We ran r2SCAN, harmonic on monoclinic CaAl₂O₄ (No. 11) and found that its r2SCAN frequency of the lowest optical mode at Γ (negative values denote imaginary frequencies) is 157 cm⁻¹, its highest Γ-point phonon frequency without LO-TO splitting (r2SCAN) is 756 cm⁻¹, its softest cell-doubling zone-boundary phonon in r2SCAN (imaginary frequencies given as negative) is 76 cm⁻¹, its largest-magnitude imaginary frequency in the r2SCAN phonon spectrum (shown as negative, 0 if none) is 0 cm⁻¹, its highest r2SCAN phonon frequency is 843 cm⁻¹ and its ⟨ωph⟩ (r2SCAN) is 444 cm⁻¹.